| Compound | Space group | Theory | Reflectivity (450 nm) [%] | Reflectivity (550 nm) [%] | Reflectivity (633 nm) [%] | Reflectivity (650 nm) [%] |
|---|---|---|---|---|---|---|
| Sc₂Se (scandium selenide) | C2/m | DFT (r2SCAN) | 36 | 42 | 42 | 42 |
| RbAg5Se3 | P4/nbm | DFT (r2SCAN) | 30 | 29 | 28 | 28 |
| Y₈Si₃AsTe₃ | R-3m | r2SCAN+rVV10 | 34 | 34 | 40 | 40 |
| In-Sn compound In₃Sn₂ | Immm | DFT (r2SCAN) | 88 | 84 | 84 | 85 |
| SrLaB12 | Fm-3m | DFT (r2SCAN) | 29 | 27 | 18 | 16 |
| La-In-Sn compound LaInSn₂ | P4/mmm | DFT (r2SCAN) | 64 | 68 | 72 | 74 |
| Zr₃Mn₃Ge₂Si | P-62m | DFT (r2SCAN) | 43 | 53 | 53 | 54 |
| CuAl3 | P42/n | DFT (r2SCAN) | 82 | 80 | 79 | 79 |
| CaAg₃O₄ (calcium silver oxide) | Pm-3n | DFT (r2SCAN) | 16 | 24 | 9 | 6 |
| Pd₆AuH₃ (palladium gold hydride) | P1 | DFT (r2SCAN) | 56 | 61 | 63 | 63 |
| Cu-Zn-Al compound Cu₆Zn₅Al | Cmmm | DFT (r2SCAN) | 51 | 26 | 88 | 91 |
| Ba-Ni-Ag compound BaNi₃Ag₂ | P6/mmm | DFT (r2SCAN) | 50 | 53 | 55 | 55 |
| Sc₄GaAsSe₂ | P2/m | DFT (r2SCAN) | 35 | 38 | 41 | 41 |
| Sr-Mg-Al-Sn compound SrMgAl₂Sn | Imm2 | DFT (r2SCAN) | 57 | 57 | 53 | 52 |
| Sc₂Pt₉Sb (scandium platinum antimonide) | P4/mmm | DFT (r2SCAN) | 62 | 60 | 54 | 53 |
| Pd-Zn compound Pd₅Zn | C2/m | DFT (r2SCAN) | 60 | 66 | 69 | 70 |